Simulation summary

crystal  system  method  remark  result
initially bare amorphous InGaZnO4, after adsorbing 15.5 H per nm²  1.16 nm² cell  r2SCAN+rVV10  a rebuilt layer, which a real surface needn't reach; electrons probably enter the slab's conduction band, so it's sensitive to the cell and method; from a provisional projection; one patch of a glass that a learned potential made  mean ICOHP of the intact back bonds to O before the modification (surface Ga bonded to 1 H of the added atoms) -5.36 eV; mean ICOHP of the intact back bonds to O after the modification (surface Ga bonded to 1 H of the added atoms) -4.98 eV
bare m-HfO2(001) + 5.7 HBr(ads)/nm² in a rearranged geometry  surface unit cell of 1.05 nm²  r2SCAN+rVV10  a rebuilt layer, which a real surface needn't reach; from a provisional projection  mean ICOHP of the intact back bonds to O before the modification (lifted surface Hf bonded to 3 Br of the added atoms) -6.49 eV; mean ICOHP of the intact back bonds to O after the modification (lifted surface Hf bonded to 3 Br of the added atoms) -4.13 eV
hydroxylated anatase TiO2(001) with 4.7 terminal OH/nm² after adsorption of 3.1 HCl/nm²  surface unit cell of 1.28 nm²  r2SCAN+rVV10  from a provisional projection  mean ICOHP of the intact back bonds to O before the modification (surface Ti bonded to 1 Cl of the added atoms) -4.63 eV; mean ICOHP of the intact back bonds to O after the modification (surface Ti bonded to 1 Cl of the added atoms) -4.20 eV
hydroxylated rutile SnO2(110), with 4.7 terminal OH and 4.7 bridging OH per nm², after adsorbing 1.6 HCl per nm²  1.29 nm² cell  r2SCAN+rVV10  from a provisional projection; sensitive to the slab's thickness  mean ICOHP of the intact back bonds to O before the modification (surface Sn bonded to 1 Cl of the added atoms) -4.54 eV; mean ICOHP of the intact back bonds to O after the modification (surface Sn bonded to 1 Cl of the added atoms) -4.64 eV
otherwise bare amorphous Al2O3 slab carrying 14.4 adsorbed HF per nm²  surface unit cell of 1.11 nm²  r2SCAN+rVV10  a rebuilt layer, which a real surface needn't reach; from a provisional projection; one patch of a glass that a learned potential made; the slab may be too thin  mean ICOHP of the intact back bonds to O before the modification (lifted surface Al bonded to 2 F of the added atoms) -6.52 eV; mean ICOHP of the intact back bonds to O after the modification (lifted surface Al bonded to 2 F of the added atoms) -5.31 eV
initially bare bixbyite In2O3(111), after replacing 0.6 O per nm² by 2 Cl each  1.78 nm² cell  r2SCAN+rVV10  from a provisional projection  mean ICOHP of the intact back bonds to O before the modification (surface In bonded to 1 Cl of the added atoms) -3.39 eV; mean ICOHP of the intact back bonds to O after the modification (surface In bonded to 1 Cl of the added atoms) -3.54 eV
silanol-terminated alpha-quartz SiO2 (0001) surface (9.7 geminal OH/nm²) after a HF uptake of 1.4 molecules/nm²  surface unit cell of 1.44 nm²  r2SCAN+rVV10  from a provisional projection  mean ICOHP of the intact back bonds to O before the modification (surface Si bonded to 1 F of the added atoms) -8.92 eV; mean ICOHP of the intact back bonds to O after the modification (surface Si bonded to 1 F of the added atoms) -9.14 eV
(0001)-oriented fluorinated wurtzite ZnO with 5.6 × 10¹⁴ bridging F/cm², after replacement of 5.5 × 10¹⁴ O/cm² with 2 F per O atom  surface unit cell of 1.08 nm²  r2SCAN+rVV10  from a provisional projection; the polar slab has an unscreened field  mean ICOHP of the intact back bonds to O before the modification (surface Zn bonded to 1 F of the added atoms) -2.04 eV; mean ICOHP of the intact back bonds to O after the modification (surface Zn bonded to 1 F of the added atoms) -2.17 eV
hydroxylated h-La2O3(0001) (rearranged, surface OH) after OH → F substitution at 0.8 nm⁻²  surface unit cell of 1.20 nm²  r2SCAN+rVV10  from a provisional projection  mean ICOHP of the intact back bonds to O before the modification (surface La bonded to 1 F of the added atoms) -3.02 eV; mean ICOHP of the intact back bonds to O after the modification (surface La bonded to 1 F of the added atoms) -3.06 eV
HBr-adsorbed β-Ga2O3(010) (rearranged, initially clean, 10.2 molecules/nm²)  surface unit cell of 1.37 nm²  r2SCAN+rVV10  a rebuilt layer, which a real surface needn't reach; from a provisional projection  mean ICOHP of the intact back bonds to O before the modification (surface Ga bonded to 1 Br of the added atoms) -4.69 eV; mean ICOHP of the intact back bonds to O after the modification (surface Ga bonded to 1 Br of the added atoms) -4.61 eV
initially bare monoclinic ZrO2(-111), after replacing 1.5 O per nm² by 2 F each  1.33 nm² cell  r2SCAN+rVV10  from a provisional projection  mean ICOHP of the intact back bonds to O before the modification (surface Zr bonded to 1 F of the added atoms) -3.96 eV; mean ICOHP of the intact back bonds to O after the modification (surface Zr bonded to 1 F of the added atoms) -4.05 eV
0.25 ML O(hcp)-(2×2)/Ru(0001) + 23.8 F(ads) per nm²  surface unit cell of 1.01 nm²  r2SCAN+rVV10  a rebuilt layer, which a real surface needn't reach; from a provisional projection  mean ICOHP of the intact back bonds to O before the modification (lifted surface Ru bonded to 5 F of the added atoms) -3.53 eV; mean ICOHP of the intact back bonds to O after the modification (lifted surface Ru bonded to 5 F of the added atoms) -6.11 eV